Simulation summary

With r2SCAN, we obtain for a substitutional tantalum impurity at the scandium site (Ta_Sc) in Ni2Sc in Fd-3m, cubic (1/8 substitution) a DOS near EF (about ±0.4 eV) of 0.802 states/eV per atom.
With PBEsol, we obtain for iron at a substitutional site (Fe_Ag) in face-centered cubic elemental silver (12.5% Fe doping) (remark: doubtful) a DOS near EF (about ±0.4 eV) of 0.751 states/eV per atom and a spin polarization near EF of -60.82 %.
With WC, we obtain for B11 AgZr a DOS near EF (about ±0.4 eV) of 0.565 states/eV per atom.
With PBEsol, we obtain for neutral lithium at an interstitial site (Li_i) in frohbergite (iron ditelluride) (24-atom host supercell) a DOS near EF (about ±0.4 eV) of 0.530 states/eV per atom.
Calculations on a neutral F interstitial in ZnSiSb2 in R3m (28-atom cell) with PBE yield a DOS near EF (about ±0.4 eV) of 0.209 states/eV per atom.
Calculations on NiRu in R-3m, rhombohedral with PBEsol yield a DOS near EF (about ±0.4 eV) of 1.401 states/eV per atom.
Calculations on GeSiCSn in P3m1, trigonal with PBEsol yield a DOS near EF (about ±0.4 eV) of 0.094 states/eV per atom.
With LDA, we obtain for a substitutional nitrogen impurity at the oxygen site (N_O) (site 1 of 3) in Sn5CuO6 in P4mm, tetragonal (8.33% N doping) a DOS near EF (about ±0.4 eV) of 0.184 states/eV per atom.
Calculations on NbTaHfC3 in I4mm, tetragonal with r2SCAN yield a DOS near EF (about ±0.4 eV) of 0.300 states/eV per atom.
With r2SCAN, we obtain for VTa2NbO8 in Cmm2 a DOS near EF (about ±0.4 eV) of 0.229 states/eV per atom, a spin polarization near EF of 45.44 % and a maximum local spin moment of 2.212 Bohr magnetons.
Calculations on In2CuAgNi4 in Pm, monoclinic with AM05 yield a DOS near EF (about ±0.4 eV) of 0.615 states/eV per atom.
Calculations on a neutral Mo-on-Ni antisite in MoPtNi in Imm2 (27-atom cell) with PBEsol yield a DOS near EF (about ±0.4 eV) of 0.721 states/eV per atom.